| Compound | Case | Theory | Remark | Result |
|---|---|---|---|---|
| reaction CH3CH2C(O)CHCHCHCHCH* + O* → CH3CH2C(O)CHCHCCHCH* + OH* on the Mo(110) surface | - | harmonic transition-state theory on RPBE//rev-vdW-DF2 | - | log10 of the forward rate constant in s⁻¹ at 200 °C, per site at unit coverages -2.4; log10 of the forward rate constant in s⁻¹ at 300 °C, per site at unit coverages 0.3; log10 of the forward rate constant in s⁻¹ at 400 °C, per site at unit coverages 2.2; base-10 logarithm of the per-site reverse rate constant in s⁻¹ at 300 °C and unit coverages 6.5 |
| the reaction CH3C(CH2)NC(CH3)NC(CH2)CH3* → CH3C(CH2)NC(CH3)NC(CH2)CH2* + H* on Ni-terminated δ-Ni2Si(100) (axes b < a < c) | - | harmonic transition-state theory on optB88-vdW//rev-vdW-DF2 | the same calculation in rev-vdW-DF2 missed its lab check on barriers | log10 of the rate constant of the forward reaction in s⁻¹ at 200 °C 4.5; log10 of the rate constant of the forward reaction in s⁻¹ at 300 °C 5.9; log10 of the rate constant of the forward reaction in s⁻¹ at 400 °C 6.9; base-10 logarithm of the per-site reverse rate constant in s⁻¹ at 300 °C and unit coverages 8.0 |
| formation of surface-bound Al(Me-amd) and C2H5 species from adsorbed Al(Me-amd)(C2H5) on the Al/Rh-terminated (110) facet of RhAl | Me-amd: N,N'-dimethylacetamidinate | harmonic transition-state theory on optB88-vdW//rev-vdW-DF2 | the same calculation in rev-vdW-DF2 missed its lab check on barriers | log10 of the rate constant of the forward reaction in s⁻¹ at 200 °C 5.9; log10 of the rate constant of the forward reaction in s⁻¹ at 300 °C 7.3; log10 of the rate constant of the forward reaction in s⁻¹ at 400 °C 8.3; base-10 logarithm of the per-site reverse rate constant in s⁻¹ at 300 °C and unit coverages 7.5 |
| reaction CCH2CH2CCCHCHC* + O* → CCHCH2CCCHCHC* + OH* on the Ru(0001) surface | - | harmonic transition-state theory on optB88-vdW//rev-vdW-DF2 | the same calculation in rev-vdW-DF2 missed its lab check on barriers | log10 of the forward rate constant in s⁻¹ at 200 °C, per site at unit coverages -3.4; log10 of the forward rate constant in s⁻¹ at 300 °C, per site at unit coverages -0.5; log10 of the forward rate constant in s⁻¹ at 400 °C, per site at unit coverages 1.6; base-10 logarithm of the per-site reverse rate constant in s⁻¹ at 300 °C and unit coverages 4.4 |
| the reaction COH* → OH* + C* on Rh(111) precovered with 6.0 O per nm² | 1.01 nm² cell | harmonic transition-state theory on rev-vdW-DF2 | this method missed its lab check on clean surfaces' barriers | log10 of the rate constant of the forward reaction in s⁻¹ at 200 °C -7.6; log10 of the rate constant of the forward reaction in s⁻¹ at 300 °C -4.1; log10 of the rate constant of the forward reaction in s⁻¹ at 400 °C -1.6; base-10 logarithm of the per-site reverse rate constant in s⁻¹ at 300 °C and unit coverages 6.1 |
| reaction CH2CHCHCHO* + O* → CH2CHCHCO* + OH* on the Ir(211) surface | - | harmonic transition-state theory on RPBE//rev-vdW-DF2 | a much lower path may exist | log10 of the forward rate constant in s⁻¹ at 200 °C, per site at unit coverages -13.1; log10 of the forward rate constant in s⁻¹ at 300 °C, per site at unit coverages -8.5; log10 of the forward rate constant in s⁻¹ at 400 °C, per site at unit coverages -5.3; base-10 logarithm of the per-site reverse rate constant in s⁻¹ at 300 °C and unit coverages -7.9 |
| surface reaction AlH(CH3)F(a) → AlHF(a) + CH3(a) over Al-terminated TiAl(110) (γ phase) | - | harmonic transition-state theory on RPBE//rev-vdW-DF2 | - | log10 of the rate constant of the forward reaction in s⁻¹ at 200 °C 4.9; log10 of the rate constant of the forward reaction in s⁻¹ at 300 °C 6.3; log10 of the rate constant of the forward reaction in s⁻¹ at 400 °C 7.3; base-10 logarithm of the per-site reverse rate constant in s⁻¹ at 300 °C and unit coverages 9.2; log10 of the reactive sticking coefficient at 300 °C -0.7 |
| CHNCH(ads) → HCN(ads) + CH(ads) on Si-terminated t-MoSi2(112) | - | harmonic transition-state theory on r²SCAN+rVV10//rev-vdW-DF2 | the same calculation in rev-vdW-DF2 missed its lab check on barriers; the surface itself rearranges | log10 of the rate constant of the forward reaction in s⁻¹ at 200 °C 0.8; log10 of the rate constant of the forward reaction in s⁻¹ at 300 °C 2.9; log10 of the rate constant of the forward reaction in s⁻¹ at 400 °C 4.4; base-10 logarithm of the per-site reverse rate constant in s⁻¹ at 300 °C and unit coverages -5.8 |